With HSE06 ΔSCF on r2SCAN geometries, we obtain for an O atom (neighbours Ga at 1.85 Å (which has 4 O), Ga at 1.90 Å (4 O), Ga at 1.98 Å (5 O)) in amorphous InGaZnO4 (cooled at 270 K/ps) (defect-free, quenched sample 6) (remark: not checked against measurements; a learned potential made the glass) a core-electron binding energy shift ΔCEBE of O 1s from the O mean in the defect-free film of 0.31 eV.

With HSE06 ΔSCF on r2SCAN geometries, we obtain for an O atom (neighbours Zn at 1.93 Å (which has 4 O), Zn at 1.97 Å (4 O), Zn at 2.02 Å (4 O), Zn at 2.05 Å (4 O)) in gallium zinc oxide (amorphous, 1 Ga per 5 Zn) (defect-free, quenched sample 2) (remark: not checked against measurements; a learned potential made the glass) a core-electron binding energy shift ΔCEBE of O 1s from the O mean in the defect-free film of 0.49 eV.

Calculations on an O atom (bonded to C, and to Ir of the surface) of intact adsorbed acetic acid on Ir(111) surface with a 1/4 ML (2×2) oxygen overlayer in fcc hollow sites (coverage 0.98 per nm²) with PBEsol ΔSCF on r2SCAN+rVV10 geometries (remark: not checked against measurements; at best metastable, as a reacted form is lower) yield a BE(O 1s) + Φ(adsorbate-free surface) − BE(O 1s, O bonded to C in AcOH gas) of -0.46 eV.

With PBEsol ΔSCF on r2SCAN geometries, we obtain for the point defect Ti_Hf in monoclinic hafnium oxide (#14) (charge 0, atom: O with 3 Hf at 2.12 to 2.20 Å and 1 Ti at 2.31 Å, 2.3 Å from the defect) (remark: such values missed their lab check) an O 1s core-level shift relative to the same site in the perfect crystal of -0.27 eV and an O 1s BE shift referenced to the mean over O sites in the pristine host of -0.03 eV.